Simulation summary

According to r²SCAN, a neutral Au vacancy in Pt4PdAu (P4/mmm) (24-atom cell) has a density of states N(E) averaged over approximately EF ± 0.4 eV of 1.336 states/eV per atom.